Calculated properties

With harmonic transition-state theory on RPBE//rev-vdW-DF2, we obtain for the reaction Ir(C2H4)2(acac)* → Ir(CH3C(O)CC(CH3)O)(C2H4)2* + H* on Ir(211) precovered with 7.7 NH per nm² (1.82 nm² cell, acac: acetylacetonate) (remark: the barrier may be far too high, as the path may not begin at the reactant's lowest pose; may be too fast, as any rise to the separated fragments isn't counted) a log10 of the reaction probability per collision from the gas (300 °C, if the layer doesn't block it) of -38.1.

Calculations on the bond-breaking step MoO2Cl2* → MoO2Cl* + chlorine adatom on molybdenum (321) with a preadsorbed NH density of 12.6 nm⁻² (cell cross-section 1.11 nm^2) with harmonic transition-state theory on RPBE//rev-vdW-DF2 (remark: the saddle has no imaginary mode on a rigid slab; may be too fast, as any rise to the separated fragments isn't counted) yield a log10 of the reaction probability per collision from the gas (300 °C, if the layer doesn't block it) of 0.0.

With harmonic transition-state theory on rev-vdW-DF2, we obtain for the reaction Ru(acac)2(CO)2* → Ru(CH3C(O)CHC(CH2)O)(acac)(CO)2* + H* on Ru(10-15) precovered with 8.9 H per nm² (1.69 nm² cell, acac: acetylacetonate) (remark: this method missed its lab check on clean surfaces' barriers; any barrier to entering the layer is left out; may be too fast, as any rise to the separated fragments isn't counted) a log10 of the reaction probability per collision from the gas (300 °C, if the layer doesn't block it) of 0.0.

Calculations on the reaction Rh(EtCp)(cod)* → Rh(cyclo[CCH2CH2CHCHCH2CH2CH])(EtCp)* + H* on Rh(100) (cod: 1,5-cyclooctadiene) with harmonic transition-state theory on RPBE//rev-vdW-DF2 (remark: the path may rise further; only an estimate, as no saddle converged; further bonds break past the saddle) yield a log10 of the reaction probability per collision from the gas (300 °C) of -6.9.

With harmonic transition-state theory on optB88-vdW//rev-vdW-DF2, we obtain for the reaction Ti(CH3CH(CH3)O)4* → Ti(CH3CH(CH3)O)3* + CH3CH(CH3)O* on Si-terminated C54-TiSi2(111) precovered with 7.7 CH3 per nm² (cell cross-section 1.82 nm^2) (remark: the same calculation in rev-vdW-DF2 missed its lab check on clean surfaces' barriers; the surface itself rearranges; the layer rearranges into a higher form than its reference, and a lower one may exist; a lower path, on which other bonds change too, may exist; may be too fast, as any rise to the separated fragments isn't counted) a log10 of the reaction probability per collision from the gas (300 °C, if the layer doesn't block it) of -25.1.